Simulation summary

When an O atom (bonded to 4 Zn; 3.63 Å from the defect) at an O vacancy with one H 3.7 Å away (charge -1; as H on metal; the missing O was bonded to 1 Ga and 3 Zn; the metals nearest to the vacant site are Ga at 1.3 Å, Ga at 1.7 Å, Zn at 2.3 Å, Zn at 3.3 Å and Zn at 3.4 Å) in amorphous indium gallium zinc oxide with an atomic ratio of In:Ga:Zn = 1:3:6 is calculated with HSE06 on r2SCAN geometries (remark: such values missed their lab check; a learned potential made the glass; metals trap two of the electrons, and in HSE06 such forms are almost never as stable as charge +1), the NQCC C_Q for ¹⁷O is 2.32 MHz.
When the band of the Hf-O stretch of O bonded to Hf and three La (mixed with the skeletal bend at La bonded to eight O; one mode per cell) at the reacting site after the step O-HfCl3* + H2O → O-HfCl2(OH)* + HCl (earlier: HfCl4 binds at O-H and loses Cl as HCl) on hydroxylated hexagonal La2O3(0001), with 10.0 OH per nm² (1.2 nm² cell) is calculated with PBEsol (remark: not checked against measurements; one of several forms of this termination; the product may have lower forms; rough, from few k-points), the absolute IR intensity A per cell (E ∥ surface, both directions summed) is 270 km/mol.
We ran HSE06 on an Al vacancy near the interface of pseudomorphic Al0.5Ga0.5N on GaN(0001) (6.0 Å into the Al0.5Ga0.5N from interface 2, the N face, (000-1), of GaN against Al0.5Ga0.5N, at a site bonded to 4 N) (remark: one site in one model; this method missed its lab check) and found that its trap energy ET − Ev in GaN band-edge reference, vertical transition 0 → -1 is 1.85 eV, its E_rel (q: 0 → -1, after the vertical transition) is 0.65 eV, its trap energy ET − Ev in GaN band-edge reference, vertical transition -1 → 0 is 0.64 eV, its E_rel (q: -1 → 0, after the vertical transition) is 0.56 eV and its 1D configuration coordinate offset ΔQ, charge states 0/-1 is 1.9 amu^½ Å.
When H/β-Si3N4(0001) (reconstructed, no other adsorbates, H coverage 2.7 nm⁻²) (1.50 nm² cell) is calculated with r2SCAN+rVV10, the VBM of the upper half of the slab vs. vacuum is -5.78 eV and the local LUMO energy in the slab's upper half (vacuum level as zero) is -2.55 eV.
We ran rev-vdW-DF2//r2SCAN+rVV10 on the reaction O-H* + Cr(acac)3 → O-Cr(acac)2* + Hacac (first ligand exchange) on α-cristobalite SiO2(101) with 4.9 single silanols per nm² (1.63 nm² cell) (remark: r2SCAN+rVV10 missed its lab check on barriers; a structure isn't fully relaxed; the saddle may be that of another motion) and found that its transition-state energy relative to the separated reactants is -0.03 eV.
When migration of the Ga_Be–V_Be pair in wurtzite BeO [P6_3mc, no. 186] (path: the lowest for long-range travel within one plane, charge -1) is calculated with r2SCAN (remark: a rival form or path lies close; not checked against measurements), the energy barrier to migration with the cell volume changed hydrostatically by -1.5% is 1.896 eV, the energy barrier to migration with the cell volume changed hydrostatically by +1.5% is 1.786 eV, the Em at -2% biaxial (001) in-plane strain is 1.780 eV, the Em at +2% biaxial (001) in-plane strain is 1.845 eV, the activation energy for migration in the most favorable orientation, uniaxially stressed along [100] to -1% strain is 1.826 eV and the activation energy for migration in the most favorable orientation, uniaxially stressed along [100] to +1% strain is 1.840 eV.
When Nb in place of one Pd atom 1.9 Å below the Pd(100) surface is calculated with BEEF-vdW on rescaled rev-vdW-DF2 geometries (remark: the same calculation in rev-vdW-DF2 missed its lab check on pure metals), the substitution energy of Nb for Pd relative to bulk Nb and bulk Pd is -2.83 eV and the ΔE_seg (this site minus the equivalent site at 3.9 Å depth) is -0.16 eV.
When a-In-Ga-Sn-O (In:Ga:Sn = 1:1:1) containing an H_i defect (mean over sites, Fermi level at the conduction band minimum, against ½H2) is calculated with HSE06 (relaxed in HSE06) (remark: a learned potential made the glass; not checked against measurements; some of its traps are shallow in r2SCAN, and may ionise in a larger cell), the defect formation energy E^f[X^q] for q = -1 is 0.19 eV.